Simulation summary

RPA on r²SCAN's orbitals gives an extra Li atom in amorphous Ga2O3 (charge +1, mean over cells) (remark: not checked against measurements; a learned potential made the glass; from 1 of 2 cells) a correction to the r2SCAN barrier for migrating 10 Å from the lowest-energy site of 0.10 eV.

r2SCAN meta-GGA predicts that Cu (fcc) sigma-9 (221)[1-10] symmetric tilt boundary containing Ta (one solute per 0.77 nm² of boundary area) (remark: not checked against measurements) has a solute energy at the fracture surface, left in place after cleavage, relative to substitutional solution in bulk Cu (negative = segregates) of 0.52 eV.

RPBE//rev-vdW-DF2 gives Al(CH3CH(CH2)CH3)2Cl* → Al(CH3CH(CH2)CH3)Cl* + CH3CH(CH2)CH3* on the Al-terminated γ-TiAl(110) surface (remark: this method puts whole depositions too far uphill) a Δ_rE for separately adsorbed species of -0.39 eV.

RPBE + transition-state theory with a kT/h prefactor gives normal Al-O bond near the interface of a-Al2O3 on a-InGaZn4O7 (0.9 Å into the amorphous Al2O3 from interface 1, total charge 0, reaction: Al-O + H2 → Al-H + H-O) (remark: one path at one site in one model; the reactants have a lower arrangement; not checked against measurements) a lg(k_f/s⁻¹), ZPE-corrected, at 125 °C of 2.2 and a lg(k_f/s⁻¹), ZPE-corrected, at 400 °C of 6.8.